[rVV10] Heusler ZrPd2Sn: theoretical bandgap = 0.00 eV